Simulation summary

We ran r2SCAN+D3(BJ) on Hg3GeO4 (P1) (-1.5% biaxial strain in the (100) plane) and found that its atomic volume is 17.0 Å^3/atom. When YTiTaO₆ (P4₂nm) is calculated with DFT (r2SCAN), the average electron effective mass is 2.17 mₑ. When CaScSb₂ (I4/mmm) is calculated with DFT-PBEsol, the atomic volume is 27.0 Å^3/atom. We ran hybrid DFT (HSE06) on La₂Al₃LuO₉ (P3m1) and found that its calculated E_gap is 3.92 eV. When Sc₂Mn₂Ga₂C (C2/m) is calculated with DFT-PBEsol, the atomic volume is 14.2 Å^3/atom. When Ta₃Ni (Pm3̄n) is calculated with RPA@r2SCAN (remark: doubtful: it includes the strain energy of another functional's geometry), the E_f is -0.05 eV per atom. When InAl₄BAs₆ (P3m1) is calculated with r2SCAN+D3(BJ) (remark: doubtful: it includes the strain energy of another functional's geometry), the E_f is -0.33 eV per atom. When Sr₅PbSe₆ (P3̄1m) is calculated with WC, the harmonic mean of the directional hole effective masses is 0.575 mₑ. We ran hybrid DFT (HSE06) on fluorite-type PtSn₂ (+0.75% (111) biaxial strain) and found that its calculated E_gap is 0.00 eV. We ran hybrid DFT (HSE06) on In₅Te₆ (C2/m) and found that its E_f is -0.36 eV per atom. When Sn₃Sb₂Se₆ (P3̄1m) is calculated with SOGGA (remark: doubtful: it includes the strain energy of another functional's geometry), the E_f is -0.29 eV per atom. We ran DFT (r2SCAN) on Sc₂MnPt₉ (I4/mmm) (I4/mmm ordered phase, 56% dissimilar pairs) and found that its magnetic moment is 0.39 μB per atom. When Au₃Cu₄Si (P4/mmm) (external pressure of 9 GPa) is calculated with WC, the N(E) within ~0.2 eV of E_F is 0.296 states/eV per atom. When MgAl2SnO6 (R3) is calculated with rigid-ion Morse (force field), the bulk modulus B is 198 GPa. We ran optB88-vdW on CsNa₂VO₄ (I4̄2m) (remark: doubtful) and found that its harmonic mean of the directional hole effective masses is 2.165 mₑ. When TiPt4S4Se6 (P3m1) is calculated with rev-vdW-DF2, the N(E) within ~0.4 eV of E_F is 0.304 states/eV per atom.